Calculated properties

Calculations on tantalum incorporated on the niobium sublattice (TaNb) (site 1 of 2) in IrNb (Pmma, #51) (1 of 12 replaced) with r²SCAN yield an electronic density of states near the Fermi level (within about 0.4 eV) of 0.814 states/eV per atom.